DFT results

With r2SCAN+rVV10, we obtain for Ba6PdSe5 in C2/m a rms displacement along one axis at 298 K (Ba) of 0.109 Å, a rms displacement along one axis at 298 K (Pd) of 0.139 Å and a rms displacement along one axis at 298 K (Se) of 0.110 Å.
Calculations on Na2Mn(SO4)2 in C2/c with r2SCAN+U and HSE06 yield a static dielectric constant of 7.5.
With r²SCAN, we obtain for Au2O3 in Fdd2 (remark: signs depend on the cell's orientation) a piezoelectric strain coefficient (d15) of 8.1 pC/N, a piezoelectric strain coefficient (d24) of -1.9 pC/N, a piezoelectric strain coefficient (d31) of 2.5 pC/N, a piezoelectric strain coefficient (d32) of 0.6 pC/N and a piezoelectric strain coefficient (d33) of -1.7 pC/N.
Calculations on BiIn2S4 in P4/nnc with r2SCAN+rVV10 yield a highest phonon frequency of 355 cm-1, a mean phonon frequency of 179 cm-1, a Debye temperature of the mean phonon frequency of 343 K, a widest phonon gap of 35 cm-1, a zero point energy of 33.3 meV/atom and an isochoric specific heat at 298 K of 0.285 J/(g K).
Measurements on Ta2O5 (orthorhombic) find a formation enthalpy of -3.032 eV/atom. Measurements on Ta2O5 (rhombic) find a cohesive energy of 7.1745 eV per atom (0 K) and a density of 8.2 g/cm³. With r²SCAN, we obtain for Ta2O5 in C2/m an energy above hull of 14 meV/atom, a cohesive energy of 7.38 eV/atom, a density of 7.59 g/cm³ and a formation energy with spin-orbit coupling of -3.072 eV/atom.
Calculations on danburite (CaSi2B2O8) with r²SCAN yield an isochoric specific heat at 298 K of 0.744 J/(g K).
With r2SCAN+U and HSE06, we obtain for NiCr2TiO6 in R3 a highest polar longitudinal frequency of 755 cm-1.
Calculations on LaRh2Ga2 in P4/nmm with r²SCAN yield a phonon-limited resistivity at 300 K of 70.0 μΩ cm.
With r2SCAN with spin–orbit coupling, we obtain for holes in NdAgPb in P63mc (remark: The undoped crystal's own electrons and holes change the coefficient by 10 μV/K or more up to 10²⁰ per cm³ at 300 K, up to 10²⁰ at 600 K and up to 10²⁰ at 900 K, and the second set's often at heavier doping and lower temperature too. Those values, of which some even have their sign reversed, hang on the overlap, and on giving electrons and holes the same relaxation time. r2SCAN can close a real gap. In the DFT code and without spin-orbit coupling, HSE06 gives these bands no gap) a highest power factor over relaxation time (300 K) of 0.75 ×10¹⁰ W/(m K² s), a highest power factor over relaxation time (600 K) of 3.8 ×10¹⁰ W/(m K² s) and a highest power factor over relaxation time (900 K) of 6.9 ×10¹⁰ W/(m K² s).
With r²SCAN, we obtain for Mg2Al17 in R-3m a volume of 17.8 Å³/atom.
With r2SCAN with spin–orbit coupling, we obtain for conduction electrons in Zn6VO4(PO4)3 in P1 (remark: The electrons are so heavy that they may hop rather than move in bands, which the calculation assumes) a Seebeck coefficient at 900 K (doping 1e+18 per cm³) of -778 μV/K, a Seebeck coefficient at 900 K (doping 1e+19 per cm³) of -579 μV/K, a Seebeck coefficient at 900 K (doping 1e+20 per cm³) of -380 μV/K and a Seebeck coefficient at 900 K (doping 1e+21 per cm³) of -176 μV/K.
Calculations on YAg3Te3 in R-3 with HSE06 with spin–orbit coupling yield a undoped Seebeck coefficient (a, 900 K) of 425 μV/K and a undoped Seebeck coefficient (c, 900 K) of 202 μV/K.
With r²SCAN, we obtain for CuSeO4 in C2/c (temp. 600 K) a frequency below which heat is carried in 100 nm grains (50%) of 55 cm-1 and a frequency below which heat is carried in 100 nm grains (90%) of 228 cm-1.
With HSE06 with spin–orbit coupling, we obtain for Ba2Zn3As2O2 in I4/mmm a undoped conductivity over relaxation time (a, 600 K) of 0.00055 ×10¹⁸ per Ω m s, a undoped conductivity over relaxation time (a, 900 K) of 0.024 ×10¹⁸ per Ω m s, a undoped conductivity over relaxation time (c, 600 K) of 6.9e-05 ×10¹⁸ per Ω m s and a undoped conductivity over relaxation time (c, 900 K) of 0.0032 ×10¹⁸ per Ω m s.
Calculations on Te2O5 in P2_1 with r²SCAN yield a strongest Raman line of 779 cm-1, a strongest Raman line percent of area of 33, a strongest Raman line efficiency of 830 ×10⁻⁹ per cm per sr, a total Raman efficiency of 2500 ×10⁻⁹ per cm per sr and a mean electronic permittivity of 4.27.
Calculations on free holes in Mg2HgS3 in Fdd2 with r2SCAN with spin–orbit coupling yield a Seebeck coefficient at 600 K (doping 1e+18 per cm³) of 716 μV/K, a Seebeck coefficient at 600 K (doping 1e+19 per cm³) of 518 μV/K, a Seebeck coefficient at 600 K (doping 1e+20 per cm³) of 322 μV/K and a Seebeck coefficient at 600 K (doping 1e+21 per cm³) of 142 μV/K.